Calculated properties

Within HISS, a Si dangling bond (backed by two C and one N) with added NH2 near the interface of nitrided SiO2 on 4H-SiC(11-20) (4H-SiC side, 0.7 Å from interface no. 1) (remark: one site in one model; shallow levels aren't counted; a lower structure may be missing; its depth differs with its charge) is found to have an energetically favoured defect charge q throughout the energy gap of 4H-SiC of 0.00 e.

C on O's site next to Y on Al's site in alpha-Al2O3 (R-3c) (charge +3, spin 1/2, about C1 symmetry, nucleus: O with 4 Al at 1.84 to 2.00 Å, 2.57 Å from the atom with the most spin) was studied in PBEsol on HSE06 geometries, where its ¹⁷O isotropic hyperfine coupling constant equals -7.18 MHz, its ¹⁷O dipolar hyperfine coupling T (A∥ = a_iso + 2T) equals -6.10 MHz, its ¹⁷O quadrupole coupling constant equals 2.62 MHz and its local spin population from Voronoi analysis equals 0.036 electrons.

A Ga atom (bonded to 4 O; 3.98 Å from the defect) at interstitial H (charge -1; as a hydroxyl; nearest metals Ga at 2.3 Å, Ga at 2.4 Å, Ga at 2.4 Å, Zn at 2.7 Å and Ga at 3.1 Å) in amorphous GaZnO_x (Ga/Zn = 5/1) was studied in LAK on r2SCAN geometries (remark: such values missed their lab check; a learned potential made the glass; metals trap two of the electrons; includes a lasting rearrangement of the glass; the sign means little, as η is near 1), where its ⁷¹Ga quadrupolar coupling constant C_Q equals 16.1 MHz.

Within r2SCAN+rVV10, wurtzite GaN with Zn on 8.33% of the cation sites and Ge on 8.33% of the cation sites (stress-free, one quasi-random Ga40Zn4Ge4N48 cell, uniform polarization reversal through the layered hexagonal structure) (remark: not checked against measurements) is found to have a ferroelectric switching barrier of 455.0 meV per formula unit, an energy of the switched state relative to the initial state, with the dopant sites unchanged of 0.9 meV per formula unit and a ferroelectric polarization Ps along c, half of the total reversal 2P_s of 134.2 μC/cm2.

Within r2SCAN+rVV10, t-PbTiO₃(001) (space group P4mm) between Ru-terminated RuAl(001) electrodes in short circuit (16 cation-plane slab terminated by TiO₂ at the bottom and PbO at the top, RuAl electrodes (CsCl structure type) strained in-plane to the film, abrupt interfaces, single-domain polarization) (remark: not checked against measurements) is found to have a min. principal electrode strain for lattice matching to the film (tensile > 0) of -8.0 % and an upper principal value of the electrode's lattice-mismatch strain when fitted to the film (positive if stretched) of -8.0 %.

Within r2SCAN-D4/SMD//B3LYP-D4, N(CH₃)₄⁺-assisted Si–N cleavage by aqueous OH⁻ in the Si(CH₃)₂(NH₂)-NHSiH₃ model of SiCN (with 3 extra water molecules treated explicitly, 1 mol L⁻¹ preassembled etchant, via an associative pathway) (remark: this method missed its lab check) is found to have a Gibbs energy change ΔG for forming the prereaction complex from the separated reactants at 25 °C of 19.6 kJ/mol, a ΔG of TS1 for Si-O bond formation at 25 °C with respect to the separate reactants of 65.8 kJ/mol, a G(adduct intermediate) − G(separated reactants) at 25 °C of 61.9 kJ/mol, a ΔG‡ of the second TS (Si–N scission with H transfer, 25 °C) measured from the separated reactants of 74.0 kJ/mol and a G(product complex) − G(separated reactants) at 25 °C of -28.7 kJ/mol.

the reaction CHC(O)CCHCO* → CHCC(CH)O* + CO* on Ir(100) was studied in r2SCAN+rVV10//rev-vdW-DF2 (remark: the same calculation in rev-vdW-DF2 missed its lab check), where its activation barrier relative to the adsorbed reactant equals 0.22 eV.

Within r2SCAN ΔSCF on r2SCAN+rVV10 geometries, a surface Ti atom (bonded to 5 N, and to N of the adsorbate; 0.2 Å above the adsorbate-free surface's top heavy atom) beside the adsorbed product of the step SiH3(NiPr2) → SiH3* + NiPr2* on bare, unpassivated (100) TiN (adsorbed at a surface density of 0.86 × 10¹⁴ per cm²) (remark: its lab check passed, but had no case like this; the product may have lower forms) is found to have a ΔEB(Ti 2p3/2) relative to the substrate line of 0.60 eV, an initial-state contribution to the substrate-referenced titanium 2p3/2 binding-energy shift of 0.56 eV and a final-state term of ΔEB(Ti 2p3/2) relative to the substrate peak of 0.04 eV.

An In atom (bonded to 6 O; to 5 O without the defect; 3.80 Å from the defect) at an O vacancy holding one H (charge +1; as H on metal; the missing O was bonded to 2 In and 2 Ga; nearest metals In at 1.9 Å, Ga at 2.0 Å, In at 2.1 Å, Ga at 2.9 Å and Ga at 3.6 Å) in amorphous InGaO_x (In/Ga = 2/1) was studied in LAK on r2SCAN geometries (remark: such values missed their lab check, which had only other elements; a learned potential made the glass; includes a lasting rearrangement of the glass), where its quadrupole coupling constant C_Q of ¹¹⁵In equals 45 MHz.

Within DFT-PBEsol, the band of the Mo-O stretch of O bonded to Mo and Si (mixed with the Si-O stretch of O bonded to Mo and Si; bend of OH bonded to Si; one mode per cell) at the reacting site after the step O-H* + MoCl5 → O-MoCl4* + HCl on α-cristobalite SiO₂(101) with a single-silanol density of 4.9 nm⁻² (supercell cross-section 1.6 nm²) (remark: the product may have lower forms) is found to have a bond length averaged over the stretching bonds of 1.792 angstrom.

A surface O atom (bonded to 3 Zr, and to Hf of the adsorbate; 0.9 Å below the adsorbate-free surface's top heavy atom) beside intact adsorbed HfF4 on hydroxylated monoclinic ZrO2(-111), with 4.5 bridging OH per nm² (coverage 0.75 per nm²) was studied in r2SCAN+rVV10 (remark: a bond of the surface opens), where its distance from O to its nearest bonded Zr neighbour equals 2.24 angstrom, its largest bond length d(O–Zr) equals 2.30 angstrom and its oxygen–hafnium bond distance to the adsorbate equals 2.14 angstrom.

Within DFT-PBEsol, migration of Ru atoms through the bulk copper lattice (remark: the same calculation in r2SCAN missed its lab check) is found to have a diffusion barrier of the Ru_CuV_Cu pair of 1.33 eV.